Q: What does DD-PBE0 on HSE06 geometries give for the N–N complex (NO–NO) in zinc oxide (charge -1, spin 1/2, about Cs symmetry, nucleus: Zn with 1 N at 1.93 Å and 3 O at 2.00 to 2.02 Å, 1.93 Å from the atom with the most spin) (remark: the isotropic part lacks core polarization)?
A: The ⁶⁷Zn isotropic hyperfine interaction A<sub>iso</sub> is -16.3 MHz and the ⁶⁷Zn dipolar hyperfine coupling T (A∥ = a<sub>iso</sub> + 2T) is 1.22 MHz.